First-principles data

DD-PBE0 on HSE06 geometries predicts that the Va_O–B_Si center in hafnon (HfSiO4) (charge 0, spin 1/2, about Cs symmetry, nucleus: Hf with 7 O at 2.10 to 2.29 Å, 3.61 Å from the atom with the most spin) has a net spin on the atom (in its Voronoi cell) of 0.261 electrons.
HSE06 predicts that a vanadium interstitial defect in zinc-blende SiGe (an ordered alloy, charge +1, spin 2, about Td symmetry, nucleus: Ge with 4 Si at 2.40 to 2.46 Å and 1 V at 2.81 Å, 2.81 Å from the atom with the most spin, mean of 6 alike) (remark: the ground state is unsure; a mean over unlike nuclei or directions) has a net spin on the atom (in its Voronoi cell) of 0.066 electrons, a net p spin on the atom (in its PAW sphere) of 0.019 electrons and a net d spin on the atom (in its PAW sphere) of 0.004 electrons.
DD-PBE0 on HSE06 geometries gives the Zn_Al–C_Al center in alpha-Al2O3 in R-3c (charge +2, spin 1, about C1 symmetry, nucleus: Zn with 5 O at 1.92 to 2.12 Å, part of the defect, 1.96 Å from the atom with the most spin) a net spin on the atom (in its Voronoi cell) of 0.013 electrons.
r2SCAN on HSE06 geometries gives Ta on Si's site in 4H-SiC in P63mc (4H polytype, charge -1, spin 1, on the quasi-cubic site of Si, about C3v symmetry, nucleus: C with 3 Si at 1.83 to 1.84 Å and 1 Ta at 2.07 Å, 2.07 Å from the atom with the most spin, mean of 3 alike) a net spin on the atom (in its Voronoi cell) of 0.063 electrons.
HSE06 predicts that the Nb_Hf–F_O center in monoclinic HfO2 in P2_1/c (charge -1, spin 1/2, on the O site with 3 Hf at a mean 2.08 Å, about C1 symmetry, nucleus: Hf with 7 O at 2.04 to 2.29 Å, 3.31 Å from the atom with the most spin) (remark: this charge is never the stable one) has a net spin on the atom (in its Voronoi cell) of -0.004 electrons and a net d spin on the atom (in its PAW sphere) of -0.004 electrons.
DD-PBE0 on HSE06 geometries gives the P_Si–Al_Si center in sinoite (Si2N2O) (charge -1, spin 1/2, about C1 symmetry, nucleus: Si with 1 O at 1.62 Å and 3 N at 1.71 to 1.73 Å, 2.98 Å from the atom with the most spin) (remark: this charge is never the stable one) a net spin on the atom (in its Voronoi cell) of 0.007 electrons.
HSE06 predicts that the S_Si–Ga_Si center in diamond cubic Si (charge 0, spin 1/2, about C3v symmetry, nucleus: Ga with 3 Si at 2.38 Å and 1 S at 2.59 Å, part of the defect, 4.0 Å from the atom with the most spin) (remark: probably depends on the cell's size) has a net spin on the atom (in its Voronoi cell) of 0.024 electrons, a net s spin on the atom (in its PAW sphere) of 0.001 electrons and a net p spin on the atom (in its PAW sphere) of 0.013 electrons.
DD-PBE0 on HSE06 geometries gives Fe_i in zinc-blende GaAs (charge +2, spin 2, about C3v symmetry, nucleus: Ga with 4 As at 2.43 to 2.52 Å and 1 Fe at 3.00 Å, 3.0 Å from the atom with the most spin, mean of 3 alike) a net spin on the atom (in its Voronoi cell) of -0.001 electrons.
PBEsol on HSE06 geometries gives Os_Zr in monoclinic ZrO2 (charge +3, spin 1/2, about C1 symmetry, nucleus: Os with 7 O at 1.82 to 2.20 Å, part of the defect and with the most spin) a net spin on the atom (in its Voronoi cell) of 0.560 electrons.
PBEsol on HSE06 geometries gives Mo on C's site in C in Fd-3m (charge -1, spin 1/2, about D2d symmetry, nucleus: Mo with 12 C at 1.86 to 2.59 Å, part of the defect and with the most spin) a net spin on the atom (in its Voronoi cell) of 0.672 electrons.
r2SCAN on HSE06 geometries gives the Va_Si–F_O center in zircon-type ZrSiO4 (charge 0, spin 1/2, about Cs symmetry, nucleus: Si with 4 O at 1.62 to 1.63 Å, 3.38 Å from the atom with the most spin) a net spin on the atom (in its Voronoi cell) of 0.000 electrons.
r2SCAN on HSE06 geometries predicts that Si_P in zinc-blende GaP in F-43m (charge 0, spin 1/2, about Cs symmetry, nucleus: P with 4 Ga at 2.36 to 2.39 Å, 3.82 Å from the atom with the most spin, mean of 2 alike) (remark: probably depends on the cell's size; sensitive to the k-mesh) has a net spin on the atom (in its Voronoi cell) of 0.047 electrons.
DD-PBE0 on HSE06 geometries gives the N_O–N_O center in cubic Y2O3 in Ia-3 (charge -1, spin 1/2, about C2 symmetry, nucleus: Y with 1 N at 2.29 Å and 5 O at 2.29 to 2.34 Å, 2.29 Å from the atom with the most spin, mean of 2 alike) (remark: this charge is never the stable one) a net spin on the atom (in its Voronoi cell) of -0.004 electrons.
HSE06 gives the Zn_Ga–N_O center in β-Ga2O3 in C2/m (charge +3, spin 1/2, on the Ga site with 4 O at a mean 1.84 Å and the O site with 3 Ga at a mean 1.91 Å, about Cs symmetry, nucleus: Ga with 6 O at 1.86 to 2.25 Å, 2.62 Å from the atom with the most spin) a net spin on the atom (in its Voronoi cell) of 0.007 electrons, a net s spin on the atom (in its PAW sphere) of 0.002 electrons, a net p spin on the atom (in its PAW sphere) of 0.003 electrons and a net d spin on the atom (in its PAW sphere) of 0.001 electrons.
r2SCAN on HSE06 geometries predicts that Mn on In's site in zinc-blende InP in F-43m (charge -1, spin 5/2, about Td symmetry, nucleus: P with 4 In at 2.55 to 2.57 Å, 4.89 Å from the atom with the most spin, mean of 12 alike) has a net spin on the atom (in its Voronoi cell) of 0.001 electrons.
PBEsol on HSE06 geometries gives Si on La's site next to Zr on La's site in hexagonal La2O3 in P-3m1 (charge +1, spin 1/2, about Cs symmetry, nucleus: Zr with 5 O at 2.04 to 2.45 Å and 1 Si at 3.09 Å, part of the defect and with the most spin) (remark: this charge is never the stable one) a net spin on the atom (in its Voronoi cell) of 0.444 electrons.
r2SCAN on HSE06 geometries predicts that Zr on Si's site next to Zr on Si's site in alpha-quartz SiO2 in P3221 (charge +1, spin 1/2, about C1 symmetry, nucleus: Si with 4 O at 1.59 to 1.63 Å, 3.5 Å from the atom with the most spin) has a net spin on the atom (in its Voronoi cell) of 0.000 electrons.
r2SCAN on HSE06 geometries predicts that the Ti_Hf–Sr_Hf center in HfZrO4 in Pc (polar orthorhombic phase, Hf and Zr in alternate (001) planes, charge -1, spin 1/2, about C1 symmetry, nucleus: Sr with 8 O at 2.33 to 3.02 Å, part of the defect, 2.33 Å from the atom with the most spin) (remark: this charge is never the stable one) has a net spin on the atom (in its Voronoi cell) of 0.021 electrons.
DD-PBE0 on HSE06 geometries predicts that the N_O–Ga_In center in cubic In2O3 (charge 0, spin 1/2, on the In site with 6 O at a mean 2.19 Å, about C1 symmetry, nucleus: In with 6 O at 2.13 to 2.23 Å, 4.19 Å from the atom with the most spin) has a net spin on the atom (in its Voronoi cell) of 0.000 electrons.
PBEsol on HSE06 geometries predicts that the In_Sn–F_O center in rutile SnO2 in P4_2/mnm (charge +1, spin 1/2, about Cs symmetry, nucleus: Sn with 6 O at 2.00 to 2.17 Å, 2.17 Å from the atom with the most spin) has a net spin on the atom (in its Voronoi cell) of -0.005 electrons.
HSE06 predicts that the Va_Ge–Sb_Ge center in diamond-cubic Ge in Fd-3m (at the measured lattice, charge 0, spin 1/2, about Cs symmetry, nucleus: Ge with 4 Ge at 2.45 to 2.46 Å, 4.09 Å from the atom with the most spin, mean of 2 alike) has a net spin on the atom (in its Voronoi cell) of 0.037 electrons, a net s spin on the atom (in its PAW sphere) of 0.004 electrons, a net p spin on the atom (in its PAW sphere) of 0.018 electrons and a net d spin on the atom (in its PAW sphere) of 0.001 electrons.
r2SCAN on HSE06 geometries gives Pd_Si in β-Si3N4 (charge -2, spin 1, about Cs symmetry, nucleus: Pd with 4 N at 2.03 to 2.06 Å, part of the defect and with the most spin) a net spin on the atom (in its Voronoi cell) of 1.193 electrons.
PBEsol on HSE06 geometries predicts that the Va_O–Sc_Mg center in rock-salt MgO (charge 0, spin 1/2, about C2v symmetry, nucleus: Sc with 5 O at 2.13 to 2.25 Å, part of the defect and with the most spin) has a net spin on the atom (in its Voronoi cell) of 0.602 electrons.